Simulation summary

- bismuth antimonide(112̄0) surface [No. 160], 6.7 Å thin film: HSE06 hybrid DFT (remark: doubtful: the step to a band edge, which was taken from another method's bands, may not hold here) electron affinity 4.21 eV
- α-quartz SiO2 [P3221], (0001) surface, 7.4 Å film: DFT (PBE) electron affinity 4.91 eV [expt.: SiO2 (amorphous): electron affinity = 0.9 eV (298 K)]